Simulation summary

Calculations on ZnPt2Ni2Sc (Imm2, orthorhombic) with GGA-PBEsol yield a DOS within ~0.4 eV of E_F of 0.639 states/eV per atom.
With PET-OMat-S (machine-learned potential), we obtain for a neutral Au interstitial in Au14MnGe (Amm2, orthorhombic) (supercell size: 32 atoms, reference: pure elements) a formation energy E_f of 1.61 eV.
Calculations on the (11-20) surface of RbAu3Si (R3m) (6.8 Å film) with r²SCAN yield a surface energy of 0.58 J m⁻².
Calculations on the (100) surface of VFePt2 (Pmmn) (6.4 Å film) with r²SCAN (remark: doubtful: it includes the strain energy of another functional's geometry) yield a surface energy of 1.92 J m⁻².
With r²SCAN, we obtain for substitutional Sn on the In site (site 2 of 5) in In7MgSr2 (P-4m2, tetragonal) (1 in every 28 substituted) a lattice constant a of 4.808 Å, a c-axis lattice parameter of 12.40 Å, a doped-site bond distance d_avg, averaged over the 4 nearest neighbours of 2.984 Å and a volume change per atom of 0.172 %.
With HSE, we obtain for CaHgBr2 (R-3m) a computed E_g of 3.76 eV.
With MACE-MPA-0 (machine-learned potential), we obtain for the (100) surface plane of IrV2WO8 (Imm2, orthorhombic) (9.8-Å-thick slab) a surface energy of 0.94 J m⁻².
With optPBE-vdW, we obtain for InPd2Ti (P63/mmc, hexagonal) a DOS within ~0.2 eV of E_F of 0.435 states/eV per atom.
Calculations on a (111) film of Ti6In2N (about 10 Å thick (on the ordered crystal's own axes), with Sc for the outermost In) with r²SCAN yield a DOS within ~0.2 eV of E_F of 0.962 states/eV per atom, an electron spin polarization in an energy window around E_F of 15.81 % and a maximum spin magnetic moment on a single atom of 0.726 μ_B.
Calculations on the (100) surface plane of MnP-type RhAs (5.6-Å-thick slab) with SevenNet-l3i5 (machine-learned potential) yield a surface energy of 1.14 J m⁻².
Calculations on Bi8PbInAl2Sr4 (Pmm2, orthorhombic) with MACE-MPA-0 (machine-learned potential) yield a mean atomic volume of 31.3 Å^3/atom.
With r2SCAN+rVV10, we obtain for the (010) surface plane of ordered Ba0.5Ca0.5O (Pnma, orthorhombic) (9.2-Å-thick slab) a VBM depth below vacuum of 2.75 eV.
With HSE06@PBE, we obtain for a sheet of Sn2PtS6 (C2/m) (2 layers) a computed E_g of 2.29 eV.
With r²SCAN, we obtain for the (10-10) surface plane of Ga2Cu3Mg (P63/mmc, hexagonal) (10.8-Å-thick slab) a surface energy of 1.33 J m⁻².
Calculations on NbTa2Ge2 (P4/mbm, tetragonal) with PBEsol+DMFT yield a largest persistent d-electron local moment in the paramagnet of 0.106 μ_B, a maximum instantaneous local moment of a d shell of 1.715 μ_B and an effective mass enhancement of 1.043.
With GAM, we obtain for substitutional Ti on the Al site in AlBiO3 (P4mm, tetragonal) (1 in every 8 substituted) (remark: doubtful: it includes the strain energy of another functional's geometry) a substitutional energy of 0.08 eV.